First-principles data

* SiHCl₂ on Mo(321): r²SCAN+rVV10//rev-vdW-DF2 (remark: the same calculation in rev-vdW-DF2 missed its lab check) formation energy (against HCl(g), SiH4(g) and H2(g)) -4.81 eV